trigonal Cu3Te2 in P-3m1, #164 by rMS-RPBEl → ΔEf 0.02 eV atom⁻¹
Sb3AlN3P in P3m1 by LAK (remark: doubtful: it includes the strain energy of another functional's geometry) → ΔEf 0.43 eV atom⁻¹
tetragonal Pt3Ni2Cd in P4/mmm, #123 by PBEsol → bulk modulus 219 GPa
cubic Ta2WRu in Fm-3m, #225 by mBEEF → volume 15.8 A^3/atom
rhombohedral WMoO6 in R3m, #160, at 6 GPa by HSE06 → volume 13.4 A^3/atom
trigonal Ga5AlSb6 in P3m1, #156 by DD-r2SCANH → calculated smallest direct gap 0.761 eV
TiIrMgAl in F-43m, on the lattice of TiIrZnAl by HSE06 → calculated smallest direct gap 1.932 eV
cubic Ba2Au in Fm-3m, #225 by PBEsol → N(E) within ~0.2 eV of EF 1.172 states/eV per atom, avg. Fermi velocity vF 3.983 10⁵ m/s, shear modulus (VRH average) 6.86 GPa, Young's modulus (Voigt–Reuss–Hill average) 18.78 GPa, single-crystal elastic constant C11 49.36 GPa, single-crystal elastic constant C12 11.14 GPa
tetragonal Ga2SiSe in I-42d, #122 by PBEsol (remark: doubtful) → static εr 16.4
ScRhGa in P-6m2 by HSE06 → N(E) within ~0.2 eV of EF 0.403 states/eV per atom, avg. Fermi velocity vF 6.090 10⁵ m/s, shear modulus (VRH average) 40.58 GPa, Young's modulus (Voigt–Reuss–Hill average) 110.4 GPa, single-crystal elastic constant C11 238.2 GPa, single-crystal elastic constant C12 170.7 GPa
hexagonal Sc2GeN in P63/mmc, #194 by PBEsol → lowest Γ-point phonon frequency excluding acoustic modes (imaginary reported as negative) 90.20 1/cm, phonon contribution to the basal-plane electrical resistivity at room temperature 17.19 μΩ cm, phonon resistivity ρph parallel to c at room temperature 104.5 μΩ cm, EPC constant λ 0.322, electron MFP at room temperature 8.340 nm
tetragonal Y4RuCu3 in P4/mmm, #123 by r2SCAN+rVV10 → N(E) within ~0.2 eV of EF 0.622 states/eV per atom
monoclinic Ni4AgSb in C2/m, #12 by PBEsol (remark: without LO-TO splitting) → ω_max(Γ) 253 1/cm
orthorhombic CsKAgF5 in Pmmm, #47 by r2SCAN+D3(BJ) (remark: doubtful: it includes the strain energy of another functional's geometry) → mixing energy relative to Cs2AgF5 and K2AgF5 in the P4/mmm structure 1.141 meV/atom
rhombohedral CsRhS2 in R-3m, #166 by r2SCAN → lowest Γ-point phonon frequency excluding acoustic modes (imaginary reported as negative) 66.44 1/cm, average κL at room temperature 7.481 W m⁻¹ K⁻¹, lattice thermal conductivity perpendicular to the c axis at room temperature 9.885 W m⁻¹ K⁻¹, c-axis lattice thermal conductivity at room temperature 2.672 W m⁻¹ K⁻¹, average κL at room temperature (isotopically pure) 7.517 W m⁻¹ K⁻¹
TaCoCu4 in F-43m by PBEsol → volume 12.0 A^3/atom
Mo3W2Al in P4/mmm by BEEF-vdW → calculated band gap Eg 0.00 eV
monoclinic tetraarsenic pentasulfide in P21, #4 by optB86b-vdW (remark: doubtful: it includes the strain energy of another functional's geometry) → ΔEf -0.16 eV atom⁻¹
pyrite-type RuS2 in Pa-3, at 3 GPa by LDA → calculated band gap Eg 0.44 eV [measured: RuS2 (laurite, Pa-3) at ambient pressure: band gap 1.4 eV (approximate value)]
trigonal bismuth oxysulphide in P-3m1, #164, +2% biaxial strain in the (0001) plane by PBEsol → lowest Γ-point phonon frequency excluding acoustic modes (imaginary reported as negative) 67.17 1/cm
rhombohedral CaPtAuIn in R3m, #160 by r2SCAN+SOC → ΔEf -0.68 eV atom⁻¹
V2Ir3In in P4/mmm by PBEsol → single-crystal elastic constant C33 365.5 GPa, single-crystal elastic constant C44 99.49 GPa, ν_VRH 0.314, polycrystalline longitudinal sound velocity 5.071 km s⁻¹, S-wave velocity of the polycrystalline material 2.639 km s⁻¹, Debye temperature from elastic constants 360.6 K
In3AlSb2As2 in C2, at 1 GPa by HSE06 (remark: without LO-TO splitting) → ω_max(Γ) 343 1/cm
monoclinic CdZn2HgSeTe3 in Cm, #8, -1% biaxial strain in the (001) plane by sX-LDA → calculated band gap Eg 0.91 eV